Within HSE06, a S substitutional on N complexed with a Sc substitutional on Al in w-aluminum nitride (charge 0, spin 1/2, about Cs symmetry, nucleus: N with 4 Al at 1.87 to 1.91 Å, 5.34 Å from the atom with the most spin) is found to have a ¹⁴N nuclear quadrupole coupling constant of 0.36 MHz, an asymmetry parameter η of 0.89, a Voronoi spin population of the atom of 0.004 electrons, a PAW-sphere s spin population of the atom of 0.001 electrons and a site-projected net spin of p character (PAW sphere) of 0.002 electrons.
SiH3 adsorbed on Mo(321) precovered with 1.8 acac per nm² (1.67 nm² cell, acac: acetylacetonate) was studied in optB88-vdW//rev-vdW-DF2 (remark: the same calculation in rev-vdW-DF2 missed its lab check on clean surfaces; the layer has a lower arrangement that the search missed; the clean surface's cell may differ in width), where its adsorption energy difference from the bare surface (positive if weaker) equals -0.15 eV.
adsorbed CH3C(O)CHC(CH2)O on Al-terminated NiAl(100) was studied in optB88-vdW//rev-vdW-DF2 (remark: the same calculation in rev-vdW-DF2 missed its lab check), where its reaction energy to form it from the gases CH4, H2O and H2 equals 1.13 eV.
Within r2SCAN on HSE06 geometries, Ga on Hf's site next to interstitial H in HfZrO4 (Pc) (polar orthorhombic phase, Hf and Zr in alternate (001) planes, charge -1, spin 1/2, about C1 symmetry, nucleus: Ga with 3 O at 1.87 to 1.99 Å and 1 H at 1.90 Å, part of the defect and with the most spin) (remark: this charge is never the stable one; the isotropic part lacks core polarization; in a test radical the isotropic part was over 25% off the all-electron value) is found to have a gallium-69 contact hyperfine constant of 4595 MHz and an axial hyperfine coupling constant b of ⁶⁹Ga (with A∥ = a + 2b) of 77.1 MHz.
Within harmonic transition-state theory on RPBE//rev-vdW-DF2, the reaction Ni(CH2CHCH2)(Cp)* → Ni(CH2CHCH2)* + (Cp)* on Ni-terminated δ-Ni2Si(100) (axes b < a < c) precovered with 22.9 Ni per nm² (1.05 nm² surface supercell) (remark: an adsorbate's ring lies on the surface, and has nearly left its metal; an adsorbed state may be short-lived; the program warned about an electronic state; may be too fast, as any rise to the separated fragments isn't counted) is found to have a log₁₀ of the forward rate constant kf (s⁻¹) at 200 °C of 10.0, a log₁₀ of the forward rate constant kf (s⁻¹) at 300 °C of 10.4 and a log₁₀ of the forward rate constant kf (s⁻¹) at 400 °C of 10.7.
The etch step (*N)2(*NH)Si(OH) + HF(g) → (*N)2(*NH)SiF + H2O(g) (HF replacing OH) on OH/NH-terminated β-Si3N4(0001) (6.0 OH/nm², 6.0 NH/nm²) (1.50 nm² supercell) was studied in HSE06-D3(BJ)//r2SCAN+rVV10 (remark: not checked against measurements; the surface is metastable, as it has a lower form), where its pre-reaction adsorption energy (negative = favorable) equals -0.52 eV and its net energy change from isolated reactants to isolated products equals -0.26 eV.
SiHCl3* on Mo3Si(110) (Si-terminated) with 8.9 C per nm² pre-adsorbed (1.35 nm² surface supercell) was studied in optB88-vdW//rev-vdW-DF2 (remark: the same calculation in rev-vdW-DF2 missed its lab check on clean surfaces; the surface itself rearranges; may include a further rebuilding of the surface; it binds differently on the clean surface), where its adsorption energy difference from the bare surface (positive if weaker) equals -0.03 eV.
Diffusion of interstitial H in Ta5N6 (No. 193) (without tunneling correction, parallel to [001] (fastest direction), H2 pressure of 1 bar, dilute-solution approximation, ignoring compound precipitation) was studied in r2SCAN+rVV10 + harmonic transition-state theory on rescaled r2SCAN geometries and vibrations (remark: not checked against measurements; the real crystal is probably full of vacancies, unlike this ideal one), where its base-10 logarithm of the permeability in atoms per meter per second at 100 °C equals -12.8, its base-10 logarithm of the permeability in atoms per meter per second at 400 °C equals 1.5 and its base-10 logarithm of the permeability in atoms per meter per second at 800 °C equals 8.2.
Within r2SCAN ΔSCF on r2SCAN+rVV10 geometries, a C atom (bonded to 3 H and Al; C-Al 1.99 Å) of intact adsorbed AlMe2(OiPr) on hydroxylated monoclinic ZrO2 (-111) facet with 4.5 μ-OH groups per nm² (θ = 0.75 nm⁻²) (remark: its lab check passed, but had no case like this; a bond of the surface opens) is found to have a C 1s BE (vs. E_vac of the adsorbate-free surface, one-point calibration to experiment) of 288.06 eV.
N diffusion toward the bulk at the Si/Ti-terminated (131) face of TiSi2 in the C54 phase (axes a < b < c, the most weakly bound atom of an adsorbed layer of 9.5 N atoms/nm² (7 per cell), with the others left on the surface, from its most stable site up to 2.15 Å deep to that 2.15 to 4.3 Å deep) was studied in BEEF-vdW on rescaled rev-vdW-DF2 geometries (remark: not checked against measurements; the layer reconstructs the surface, and other reconstructions may be lower), where its overall electronic energy barrier (w/o ZPVE) equals 2.06 eV.
Within RPBE on rescaled r2SCAN geometries, a free-standing [100] nanowire (d = 0.47 nm) of AlCu3 (No. 59) (with a the shorter of a and b, 6 atoms per period, composition Al2Cu4, 300 K, current flowing along the wire) (remark: not checked against measurements) is found to have a ballistic Landauer conductance at μ − EF = -0.2 eV of 3.99 G₀, a ballistic Landauer conductance at μ − EF = -0.1 eV of 4.00 G₀, a ballistic Landauer conductance at μ − EF = +0.1 eV of 4.10 G₀ and a ballistic Landauer conductance at μ − EF = +0.2 eV of 3.17 G₀.
Within r2SCAN on r2SCAN+rVV10 geometries, an N atom (in C4H12GaN2; bonded to 2 C and Ga, and to Hf of the surface; one of 2 alike) of the adsorbed product of the step O-H* + Ga(NMe2)3 → O-Ga(NMe2)2* + HNMe2 on hydroxylated m-HfO2(-111) with terminal and bridging OH coverages of 2.3 and 2.3 nm⁻² (θ = 0.76 nm⁻²) (remark: the product may have lower forms) is found to have an atoms-in-molecules (AIM) charge on N in the ground state of -1.27 e, a N Bader charge (core-hole state, incl. hole charge) of -1.20 e, an adsorbate Bader electron gain in the core-hole state (overstates charge transfer) of 0.23 and a CLS_max − CLS_min for N 1s over like atoms (initial state) of 0.20 eV.
A Zn atom (neighbours O at 1.93, 1.98, 2.05 and 2.12 Å; nearest metal Zn at 2.60 Å; 4.77 Å from the defect) at an O vacancy holding one H (charge 0; as H on metal; the missing O was bonded to 1 Ga and 2 Zn; nearest metals Ga at 1.7 Å, Zn at 2.0 Å, Zn at 2.1 Å, Ga at 2.9 Å and Zn at 3.3 Å) in a-GaZnO (Ga:Zn = 1:1) was studied in r²SCAN (remark: a learned potential made the glass; it may ionize in a larger cell; this form is never the stable one in HSE06), where its integrated s spin density within the atom's PAW sphere equals 0.005 electrons, its spin-up minus spin-down p occupancy of the atom's PAW sphere equals 0.002 electrons and its local d spin magnetization in the PAW sphere equals 0.000 electrons.
a shorted MFM stack of CoAl(110)/o-Hf0.5Zr0.5O2(001) (Pca21)/CoAl(110) (8 cation planes thick, ordered alloy, CsCl-type CoAl strained to fit the film, abrupt single-domain model, polarization counted from cubic fluorite, polarized from bottom to top, with one O vacancy in the outermost layer at the top interface, one per 79 Å², neutral cell, planes counted from the interface that the polarization points away from) was studied in r2SCAN+rVV10 (remark: not checked against measurements; the electrode is strained by up to 6.9%; the defect may be spread over several sites), where its band shift due to the defect at cation plane 7, relative to EF equals -0.32 eV and its band shift due to the defect at cation plane 8, relative to EF equals -0.11 eV.
A Ga atom (bonded to 5 O; 2.48 Å from the defect) at interstitial H (charge +1; as a hydroxyl; nearest metals Ga at 2.5 Å, In at 2.9 Å, In at 2.9 Å, Ga at 3.0 Å and Ga at 3.2 Å) in a-InGaO (In:Ga = 1:2) was studied in r²SCAN (remark: not checked against measurements; a learned potential made the glass; the structure isn't a minimum in HSE06; without the cell's charged background, about 0.2 eV higher per unit of positive charge; with the core hole its sign may differ), where its Ga 1s XPS binding energy shift (initial-state approximation) referenced to the mean of all Ga sites in the defect-free film equals 0.47 eV and its change in the atom's initial-state Ga 1s binding energy on introducing the defect equals 0.16 eV.
PtSSe (S/Pt/Se, bottom to top) atop monolayer HfS2, AbC AcB stacking (site letters run upward, cations lowercase and anions uppercase, layers constrained to equal in-plane lattice constants) was studied in r2SCAN+rVV10 (remark: not checked against measurements), where its vertical distance between the nearest atomic planes of adjacent layers equals 3.008 Å, its electrostatic potential of the top vacuum region relative to the bottom one equals 662.7 mV, its interlayer shear mode of rigid layers equals 15.5 cm⁻¹, its LB mode frequency (rigid-layer approximation) equals 30.1 cm⁻¹ and its sheet density of electrons donated by the lower layer to the upper layer equals 1.98 ×10¹² cm⁻².
antipolar o-ZrO2 (Pbca) doped with 3.12 cat.% Sc and with H on 1.56% of the anion sites (σ = 0, single SQS configuration, Zr31ScO63H) was studied in r2SCAN+rVV10, where its H effective coordination number equals 3.0 and its mean bond length at H sites equals 2.196 Å.
An ordered monolayer of the alcohol C4H10O (R-OH → RO* + ½ H2, R = butyl) on bare Rh(111) (4.02 molecules per nm², 1 per cell) was studied in rev-vdW-DF2 (remark: this kind of calculation missed its lab check), where its adlayer thickness from the outermost atom of the uncoated surface to that of the adsorbates, disregarding hydrogen equals 5.5 Å.
A P interstitial defect in Al7ScN8 (No. 8) (chemically ordered alloy) was studied in HSE06 (remark: a lower state may be missing; the guest may have taken a host atom's site; this method missed its lab check), where its max. stable charge state q equals 5 e.
An In atom (with a share of the trapped electrons; neighbours O at 2.09, 2.10 and 2.15 Å; nearest metal In at 2.88 Å; 1.86 Å from the defect) at an O vacancy with one H 2.8 Å away (charge -1; as H on metal; the missing O was bonded to 3 In; the metals nearest to the vacant site are In at 1.9 Å, In at 2.0 Å, In at 2.5 Å, In at 3.1 Å and In at 3.2 Å) in amorphous InGaZnO_x (In/Ga/Zn molar ratio 4/2/3) was studied in r²SCAN (remark: a learned potential made the glass; metals trap two of the electrons, and in HSE06 such forms are almost never as stable as charge +1), where its defect-induced increase in the s-electron population of the atom's sphere equals 0.11.
A recoiling Al atom in AlF3 (α-AlF3 structure, bonded to 6 F, 176-atom cell at 0 K, kicked along [-0.28 1 -0.72 -0.28], 24° from pointing at a bonded neighbour, on a line that passes 0.8 Å from the F atom 1.6 Å ahead) was studied in r2SCAN molecular dynamics (remark: not checked against measurements; a lower window of damage may have been missed; from the kinematics of one head-on collision with a free atom), where its lowest Xe ion impact energy that can deliver the threshold recoil for any residual damage equals 125 eV and its electron beam energy threshold for any lasting displacement damage equals 562 keV.
Within r2SCAN on HSE06 geometries, a vanadium substitutional on Ge in tetragonal germania (charge -1, spin 1, about D2h symmetry, nucleus: Ge with 6 O at 1.84 to 1.92 Å, 3.44 Å from the atom with the most spin, mean of 4 alike) is found to have a ⁷³Ge quadrupolar coupling constant of 23.0 MHz and a Voronoi spin population of the atom of 0.004 electrons.
Within HSE06, HfO2/GaN(0001) interface with a nearby oxygen vacancy (HfO2/GaN interface #1 (Ga-polar, (0001)), 3.0 Å on the amorphous HfO2 side, bonded to 3 Hf) (remark: one site in one model; one charge is only metastable; the glass itself may hold the carrier; includes a wider rearrangement of the stack; the defect moves or rebonds away from this site; this method missed its lab check) is found to have a thermodynamic charge-state transition energy (+1/0) from the valence band top of GaN of 3.84 eV, a conduction band minimum of GaN minus the (+1/0) charge transition level of -0.63 eV, a (+1/0) charge transition level above the VBM of amorphous HfO2 of 4.74 eV and a depth of the (+1/0) defect level below the conduction band edge of amorphous HfO2 of 0.81 eV.
vacancy-compensated Sr-doped Pca2₁ Hf0.5Zr0.5O2, Sr on 6.25% of cation sites and vacancies on 3.12% of O sites (Hf15Zr15Sr2O62 SQS supercell, one configuration, matched to the polar phase's (001) plane at -2% biaxial strain, own lowest-energy orientation) was studied in r²SCAN (remark: not checked against measurements), where its short lattice constant of the pseudocubic cell equals 4.957 Å, its second-longest pseudocubic lattice parameter equals 5.184 Å and its long-axis lattice parameter of the pseudocubic cell equals 5.314 Å.